1. GeSnSTe (P4/mmm): DFT-PBEsol enthalpy of formation -0.19 eV atom⁻¹